Simulation summary

heavily O-doped 4H-SiC (P6_3mc) with 2.78% substitution on the Si sublattice (1.3×10²¹ cm⁻³), dopants neutral and periodically repeated, site with 4 C nearest neighbours (hexagonal), cell held at the undoped r2SCAN lattice, Wyckoff site symmetry m, SOC off by HSE06 on r2SCAN geometries (remark: not checked against measurements; another form is close in energy, and other methods may prefer it; one dopant per cell can't show mixed charge states) -> number of free carriers per dopant in the host's bands 0.00
Zn2SnO4 (P4122), with 12.5% of Sn replaced by Ti (1.5 × 10^21 cm^-3), non-SOC calculation, ordered array of neutral impurities, host at its undoped r2SCAN lattice constants by r²SCAN (remark: not checked against measurements) -> number of free carriers per dopant in the host's bands 0.00
2H-MoTe2 (space group P63/mmc) with Ge replacing 2.08% of the Te atoms (5.4×10²⁰ cm⁻³), bulk layered material, ordered neutral dopants, lattice constants fixed at pristine r2SCAN+rVV10 values, SOC neglected by LAK on r2SCAN+rVV10 geometries (remark: not checked against measurements; one dopant per cell can't show mixed charge states) -> number of free carriers per dopant in the host's bands 0.00
Fd-3m diamond containing 1.4×10²¹ cm⁻³ of substitutional Si (0.781% of all C sites), non-SOC calculation, ordered array of neutral impurities, host at its undoped r2SCAN lattice constants by HSE06 on r2SCAN geometries (remark: not checked against measurements) -> number of free carriers per dopant in the host's bands 0.00, calculated band gap of the undoped host 5.295 eV, calculated gap between the doped cell's filled and empty bands (at the sampled k-points) 5.153 eV
crystalline BAs (F-43m) containing 6.25 O_As impurities per hundred As sites (2.3×10²¹ cm⁻³), non-SOC calculation, ordered array of charge-neutral dopants, local symmetry C2v, undoped lattice constants from r2SCAN by LAK on r2SCAN geometries (remark: not checked against measurements; one dopant per cell can't show mixed charge states) -> number of free carriers per dopant in the host's bands 0.00
2H-phase WSe2 (P63/mmc) with 6.25% substitution of Te for Se (dopant density 2.0×10²¹ cm⁻³), bulk layered material, ordered neutral dopants, lattice constants fixed at pristine r2SCAN+rVV10 values, SOC neglected by r2SCAN on r2SCAN+rVV10 geometries (remark: not checked against measurements) -> number of free carriers per dopant in the host's bands 0.00
2H-phase MoS2 (P63/mmc) with 6.25% substitution of Se for S (dopant density 2.3×10²¹ cm⁻³), bulk layered material, ordered neutral dopants, lattice constants fixed at pristine r2SCAN+rVV10 values, SOC neglected by HSE06 on r2SCAN+rVV10 geometries (remark: not checked against measurements) -> number of free carriers per dopant in the host's bands 0.00, calculated band gap of the undoped host 1.489 eV, calculated gap between the doped cell's filled and empty bands (at the sampled k-points) 1.446 eV
2H-WS2 (space group P63/mmc) with Tc replacing 4.17% of the W atoms (7.7×10²⁰ cm⁻³), bulk van der Waals crystal, ordered neutral dopants, lattice fixed at undoped-host r2SCAN+rVV10 values, mm2 (C2v) site, without spin-orbit coupling by LAK on r2SCAN+rVV10 geometries (remark: not checked against measurements; another form is close in energy, and other methods may prefer it; one dopant per cell can't show mixed charge states) -> number of free carriers per dopant in the host's bands 0.00
2H-MoS2 (space group P63/mmc) with Se replacing 1% of the S atoms (3.7×10²⁰ cm⁻³), bulk layered material, ordered neutral dopants, lattice constants fixed at pristine r2SCAN+rVV10 values, SOC neglected by r2SCAN on r2SCAN+rVV10 geometries (remark: not checked against measurements) -> number of free carriers per dopant in the host's bands 0.00